Computed values

Q: What does r2SCAN+rVV10 give for KPaSe4 in Cmme?
A: The occupation n_3p per K atom is 6.0, the potassium 3p band centre (filled states only, valence band top at zero) is -14.36 eV, the occupation n_6d per Pa atom is 2.8, the occupation n_5f per Pa atom is 1.6, the protactinium 5f band centre (filled states only, valence band top at zero) is -1.77 eV and the occupation n_4p per Se atom is 4.3.

Q: What does r2SCAN give for Ca2NiRhGe4 in Amm2?
A: The occupation n_3d per Ni atom is 8.9, the Ni 3d-band center vs. EF (occupied states) is -2.19 eV, the occupation n_4d per Rh atom is 8.5, the Rh 4d-band center vs. EF (occupied states) is -2.93 eV, the occupation n_4s per Ge atom is 1.6 and the Ge 4s-band center vs. EF (occupied states) is -8.67 eV.

Task: estimate the r2SCAN result for Li3Ca2IrO6 in C2/m.
Answer: occupation n_5d per Ir atom 6.4, iridium 5d band centre (filled states only, valence band top at zero) -4.45 eV, occupation n_2p per O atom 5.2 and oxygen 2p band centre (filled states only, valence band top at zero) -3.24 eV

Task: estimate the r2SCAN result for cubic lead hafnate.
Answer: occupation n_6s per Pb atom 1.9, lead 6s band centre (filled states only, valence band top at zero) -5.95 eV, occupation n_6p per Pb atom 0.8, lead 6p band centre (filled states only, valence band top at zero) -2.78 eV, occupation n_5d per Hf atom 1.7 and hafnium 5d band centre (filled states only, valence band top at zero) -3.12 eV